First-principles data

According to LAK on r²SCAN geometries, an In atom (neighbours O at 2.04 and 2.05 Å; nearest metal Zn at 3.19 Å; 2.96 Å from the defect) with the most spin in its sphere at an O vacancy holding one H (charge 0; as H on metal; the missing O was bonded to 2 In and 1 Ga; nearest metals Ga at 1.8 Å, In at 2.0 Å, In at 3.0 Å, Zn at 3.1 Å and In at 3.8 Å) in InGaZnO4 in a low-density amorphous state at 4.75 g/cm³ (remark: not checked against measurements; a learned potential made the glass; the isotropic part lacks core polarization; this form is never the stable one in HSE06) has an isotropic hyperfine constant A_iso of ¹¹⁵In of 6741 MHz, a smallest-magnitude principal value of the ¹¹⁵In hyperfine tensor of 6622 MHz, a principal hyperfine parameter Aii of ¹¹⁵In (second largest in magnitude) of 6649 MHz and a ¹¹⁵In hyperfine interaction along the principal axis of strongest coupling of 6952 MHz.